First-principles data

## acidic hydrolysis of the Si-Si bond of SiH2(SiH3)-SiH3 (Si cluster model) by H3O⁺(aq), 3 further explicit waters, etchant at 1 mol/L, direct path with no adduct
LC-ωPBE-D3(BJ)/SMD//B3LYP-D4 results
remark: this method missed its lab check; probably too high, as the hydronium must stay beside the bond
Gibbs free energy of the reactant complex relative to the separated reactants at 25 °C: 34.2 kJ mol⁻¹
ΔG‡ relative to separated reactants (Si-O forming, Si-Si breaking, 2 H transfers, 25 °C): 185.8 kJ mol⁻¹
ΔG of the product complex vs. separated reactants (25 °C): -8.3 kJ mol⁻¹

## Si-O cleavage by OH⁻(aq) in a borosilicate glass model (cluster: SiF3-OB(OH)3⁻), 3 further explicit waters, etchant at 1 mol/L, associative path
LC-ωPBE-D3(BJ)/SMD//B3LYP-D4 results
remark: this method missed its lab check; continuum solvation is poor at so high a charge
Gibbs free energy of the reactant complex relative to the separated reactants at 25 °C: 40.3 kJ mol⁻¹
Gibbs energy of activation for TS1 measured from the separated reactants (Si-O formation and H transfer, 25 °C): 55.1 kJ mol⁻¹
Gibbs free energy of the first intermediate (adduct) relative to the separated reactants at 25 °C: -37.3 kJ mol⁻¹
Gibbs free energy of TS2 (Si–O bond formation) relative to the separated reactants at 25 °C: 9.5 kJ mol⁻¹
second-intermediate free energy referenced to the free reactants (adduct, 25 °C): -1.6 kJ mol⁻¹
Gibbs energy ΔG of transition state 3 (involving 2 hydrogen transfers) at 25 °C referenced to the reactants at infinite separation: 19.7 kJ mol⁻¹

## HF-induced splitting of Si(OH)3-OSiH3 (SiO2 model cluster) at its Si–O bond under aqueous conditions, 1 further explicit water, etchant at 1 mol/L, associative path
DLPNO-CCSD(T)/CBS//B3LYP-D4 plus ωB97M-V/SMD solvation results
remark: this method missed its lab check
Gibbs free energy of the reactant complex relative to the separated reactants at 25 °C: 22.9 kJ mol⁻¹
ΔG_TS1 vs. isolated reactants (Si–F bond making plus 2 H transfers, T = 25 °C): 82.2 kJ mol⁻¹
Gibbs free energy of the first intermediate (adduct) relative to the separated reactants at 25 °C: 25.4 kJ mol⁻¹
G_rel of the 2nd TS (2 H transfers, T = 25 °C, zero at isolated reactants): 73.2 kJ mol⁻¹
second-intermediate free energy referenced to the free reactants (adduct, 25 °C): 42.5 kJ mol⁻¹
ΔG of the product complex vs. separated reactants (25 °C): 7.9 kJ mol⁻¹

## the aqueous cleavage of the B-O bond of [BF3-OH]⁻ by HF with H3O⁺, 3 further explicit waters, etchant at 1 mol/L, its parts already together, direct path with no adduct
r2SCAN-D4/SMD//B3LYP-D4 results
remark: this method missed its lab check
Gibbs free energy of the reactant complex relative to the separated reactants at 25 °C: -4.7 kJ mol⁻¹
activation free energy with respect to the isolated reactants at 25 °C (B–O scission with B–F formation and H transfer): 78.3 kJ mol⁻¹
ΔG of the product complex vs. separated reactants (25 °C): -26.4 kJ mol⁻¹

## HCl-induced splitting of In(OH)2(H2O)-AsH2 (InAs model cluster) at its In–As bond under aqueous conditions, 3 further explicit waters, etchant at 1 mol/L, its parts already together, a path on which the metal first binds the new group
r2SCAN-D4/SMD//B3LYP-D4 results
remark: this method missed its lab check; includes the metal's uptake of water; the metal may hold too few waters
Gibbs free energy of the reactant complex relative to the separated reactants at 25 °C: -54.5 kJ mol⁻¹
relative Gibbs energy of TS1 (In-Cl formation, 25 °C, separated reactants taken as zero): -38.6 kJ mol⁻¹
Gibbs free energy of the first intermediate (bond intact, new non-water ligand on the metal) relative to the separated reactants at 25 °C: -75.1 kJ mol⁻¹
G(TS2) − G(separated reactants) for H transfer at 25 °C: 14.5 kJ mol⁻¹
relative Gibbs energy ΔG of INT2 (bond uncleaved, incoming non-water group bound to the metal, 25 °C, separated reactants as zero): -23.9 kJ mol⁻¹
ΔG(TS3, In–As cleavage) vs. separated reactants at 25 °C: -8.5 kJ mol⁻¹

## HF-induced splitting of Y(OH)F(H2O)-OY(OH)2(H2O) (Y2O3 model cluster) at its Y–O bond under aqueous conditions, 3 further explicit waters, etchant at 1 mol/L, a path on which the metal first binds the new group
ωB97M-V/SMD//B3LYP-D4 results
remark: this method missed its lab check; includes the metal's uptake of water; the metal may hold too few waters; forms with a further bridge, which can be much lower, were left out
Gibbs free energy of the reactant complex relative to the separated reactants at 25 °C: -106.6 kJ mol⁻¹
relative Gibbs energy of TS1 (Y-F formation, 25 °C, separated reactants taken as zero): -67.0 kJ mol⁻¹
Gibbs free energy of the first intermediate (bond intact, new non-water ligand on the metal) relative to the separated reactants at 25 °C: -128.4 kJ mol⁻¹
relative Gibbs energy ΔG of INT2 (bond uncleaved, incoming non-water group bound to the metal, 25 °C, separated reactants as zero): -84.8 kJ mol⁻¹
ΔG(TS3, Y–O cleavage) vs. separated reactants at 25 °C: -83.6 kJ mol⁻¹
ΔG of the product complex vs. separated reactants (25 °C): -90.4 kJ mol⁻¹

## the aqueous cleavage of the Si-C bond of Si(OH)3-CH(SiH3)2 (a cluster model of SiC or SiCO) by water, 3 further explicit waters, in pure water, associative path
r2SCAN-D4/SMD//B3LYP-D4 results
remark: this method missed its lab check
Gibbs free energy of the reactant complex relative to the separated reactants at 25 °C: 5.9 kJ mol⁻¹
free energy of the adduct intermediate relative to the isolated reactants at 25 °C: 94.3 kJ mol⁻¹
Gibbs free energy of TS2 (Si–C bond cleavage with 3 H transfers) relative to the separated reactants at 25 °C: 138.5 kJ mol⁻¹
ΔG of the product complex vs. separated reactants (25 °C): -72.4 kJ mol⁻¹

## rupture of the silicon–carbon bond of the low-k organosilicate model compound SiF3-CH3 by the HF2⁻ anion in an aqueous medium, 6 further explicit waters, etchant at 1 mol/L, associative path
r2SCAN-D4/SMD//B3LYP-D4 results
remark: this method missed its lab check
Gibbs free energy of the reactant complex relative to the separated reactants at 25 °C: 31.0 kJ mol⁻¹
Gibbs free energy of the first intermediate (adduct) relative to the separated reactants at 25 °C: 5.8 kJ mol⁻¹
ΔG‡ of TS2 (Si–F bond making with H transfer, 25 °C) measured from the separated reactants: 29.8 kJ mol⁻¹
second-intermediate free energy referenced to the free reactants (adduct, 25 °C): 19.3 kJ mol⁻¹
Gibbs energy of the third transition state relative to the separated reactants (Si-C breaks and H transfer, 25 °C): 99.2 kJ/mol
ΔG of the product complex vs. separated reactants (25 °C): -90.9 kJ mol⁻¹